First-principles data

At the RPBE level, diffusion of Ge along the (10-12)[1-210] symmetric tilt GB in hcp Ru (remark: the same calculation in r2SCAN missed its lab check) shows a Ge–V pair migration energy along [1-210] (Ru sites) of 2.07 eV, a Ge–V pair migration energy along [10-1-1] (Ru sites) of 2.54 eV and a Ge interstitial(cy) migration barrier along [1-210] of 0.87 eV.